DFT results

rhombohedral CaPbF₄ in R-3m, no. 166, (0001) in-plane biaxial strain of -1% by GGA-PBEsol → atomic volume 15.1 Å3/atom
cubic Pd₂AgRu in Fm-3m, no. 225 by GGA-PBE → ΔEf 0.35 eV atom⁻¹